Task: estimate the HSE06@PBE result for the (10-10) surface of greenockite (cadmium sulfide) (film thickness 14.3 Å).
Answer: calculated smallest direct gap 2.235 eV
Measurements on bulk CdS (hexagonal, P63mc) find a band gap of 2.42 eV.

Q: What does rVV10 give for an ultrathin sheet of 3R-molybdenum diselenide (1-layer)?
A: The calculated smallest direct gap is 1.569 eV.
In experiments on bulk MoSe2 (P63/mmc), the smallest direct gap is 1.55 eV (single crystal, 300 K, A exciton transition energy, exciton binding not added, piezoreflectance).